Simulation summary

Formula, Symmetry, System, Method, Remark, Result
Co4ZrTaSi4, #65, biaxially strained by +0.8% in the (001) plane, r²SCAN, -, lattice constant a 5.209 Å; lattice constant b 9.696 Å; lattice constant c 5.146 Å; density 7.926 g/cm³; mean distance to the nearest neighbour 2.339 Å; shortest distance from Ta to its first shell of neighbours 2.829 Å
IrCoCuAl, #216, -, HSE, without LO-TO splitting, highest zone-center phonon 312 cm-1
Ba2ZrPdO6, Fm-3m, -, DFT-LDA, doubtful, mean electronic relative permittivity 6.777; long-wavelength refractive index (mean over directions) 2.603
YFeSi, #129, -, revTPSS, -, density of states within about 0.2 eV of the Fermi level 0.807 states/eV per atom
CdPbP2, #122, -, HISS, -, computed band gap 0.36 eV
MgZn2O3, #139, biaxially strained by +0.75% in the (001) plane, r2SCAN-L, -, "energy relative to the unstrained cell 0.435 meV/atom; mean in-plane stress, positive in tension 1.778 GPa"
AlPd2, #139, at the lattice parameters of AlAu2, r2SCAN+SOC, -, computed band gap 0.00 eV
Si3GeTe4I4, #1, biaxially strained by -2.25% in the (010) plane, sX-LDA, -, computed smallest direct gap 0.903 eV
GaAl6As7, #119, -, PET-OMat-S (machine-learned potential), -, bulk modulus 66 GPa
CrRh2Sn, #139, uniaxially strained by +2% along [110], PBEsol+DMFT, -, largest lasting moment of a d shell in the paramagnet 3.611 μB; largest instantaneous moment of a d shell 3.827 μB
β-PbO2, -, biaxially strained by +0.5% in the (110) plane, r²SCAN, -, "energy relative to the unstrained cell 0.834 meV/atom; mean in-plane stress, positive in tension 1.875 GPa"
RuNO2F6, Cmmm, at 6 GPa, DFT-LDA, -, computed band gap 0.57 eV
Zr2GeC, #160, at the lattice parameters of Ti2GeC, DFT-LDA, -, density of states within about 0.2 eV of the Fermi level 0.364 states/eV per atom; mean Fermi velocity 5.261 10⁵ m/s
CsAlSi, #187, -, GAM, -, hole mass (harmonic mean over directions) 0.630 m_e; shear modulus (Hill average) 20.84 GPa; Young's modulus (Hill average) 50.99 GPa; elastic constant C11 91.51 GPa; elastic constant C12 26.44 GPa
La3BiAs2, #71, -, GGA-PBEsol, without LO-TO splitting, highest zone-center phonon 156 cm-1
MgCdSe2, P-4m2, +0.75% biaxial strain in the (100) plane, HISS, -, computed band gap 2.67 eV
ScGa6AlN8, #111, -, GGA-PBEsol, -, lowest optical phonon at the zone centre (negative if imaginary) 136.1 cm⁻¹; mean electronic relative permittivity 5.988; mean lattice thermal conductivity at 300 K 70.52 W/(m K); lattice thermal conductivity across the c axis at 300 K 73.14 W/(m K); lattice thermal conductivity along the c axis at 300 K 65.29 W/(m K); mean lattice thermal conductivity at 300 K with a single isotope of each element 74.85 W/(m K)
double perovskite Ba2ScSbO6, -, biaxially strained by +0.75% in the (001) plane, HSE06+BSE, -, refractive index at 589 nm with excitons 2.151
Sb4O2S2TeSe, #8, uniaxially strained by +2% along [010], HSE06+D3(BJ), -, computed smallest direct gap 1.392 eV
Hf2MnRh, #123, -, SevenNet-l3i5 (machine-learned potential), without LO-TO splitting, highest zone-center phonon 193 cm-1
Co2N, #58, "+2.4% (001) biaxial strain, out-of-plane dimension fixed", LDA (VWN), -, density of states within about 0.2 eV of the Fermi level 0.928 states/eV per atom
Nb3VAu4, #139, -, r²SCAN, -, magnetic moment 0.14 μB/atom
GeSi7, #146, -, PET-OMat-S (machine-learned potential), "metallic, and in good metals electrons carry most of the heat; the lattice part leaves out scattering by electrons, so may be too high", mean lattice thermal conductivity at 300 K 15.50 W/(m K); lattice thermal conductivity across the c axis at 300 K 14.96 W/(m K); lattice thermal conductivity along the c axis at 300 K 16.59 W/(m K); mean lattice thermal conductivity at 300 K with a single isotope of each element 16.19 W/(m K)
AgNCO, #63, "+1.6% (010) biaxial strain, out-of-plane dimension fixed", r2SCAN+D3(BJ), -, computed smallest direct gap 2.563 eV